Compound & Symmetry & System & Method & Cell volume per atom [Å³ per atom] \\
\hline
GdLaO3 & P3m1 & - & GGA-PBEsol & 14.9 \\
ordered GeZr$_{0.5}$Ti$_{0.5}$O$_{3}$ & P4/mmm & at 4 GPa & LDA & 12.0 \\